crystal	symmetry	method	remark	result
TaNS2F6	R-3	HSE06	-	calculated band gap 3.7 eV
CsGaO₂	Ima2	r²SCAN	-	magnetization M 0.0 Bohr magnetons per atom
KBa4Bi3O	I4/mcm	G0W0 with spin-orbit coupling	-	calculated band gap 1.4 eV
Na₃NbO₄ (sodium orthoniobate)	I4̄2m	r²SCAN	-	high-frequency dielectric constant 2.55; frequency of the lowest-lying optical mode 152 cm⁻¹; wavenumber of the highest vibrational mode at the Brillouin zone center with TO–LO splitting 816 cm⁻¹; Pekar factor 1/ε_∞ − 1/ε_0 0.185
KPtC₆Sb₂	P3m1	PBEsol	-	ρ(300 K) 24 μΩ cm
Li₂ZnSe₂	P2/m	r²SCAN	without LO-TO splitting	highest phonon wavenumber at q = 0 (without LO–TO splitting) 385 cm⁻¹
Ta₃W₅ReRu	P4mm	r²SCAN	-	magnetization M 0.0 Bohr magnetons per atom
ScNbH₄	P4/mmm	PBEsol	-	resistivity of a square wire of width 8 nm at 300 K 40.3 μΩ cm; ρ_ph(300 K) × density 101.4 μΩ cm g/cm³